Computed values

Calculations on chalcopyrite AgAlTe2(110) with a wurtzite-derived Mg2PN3(100) overlayer with r2SCAN+rVV10 yield a work of interfacial separation of 0.722 J m-2, a shortest interatomic distance across the interface of 1.85 Å and an interface dipole (ID) of -1.59 eV.

With r2SCAN, we obtain for Cu2 Mg3 S4 (#166) a magnetic moment per atom of 0.00 Bohr magnetons per atom.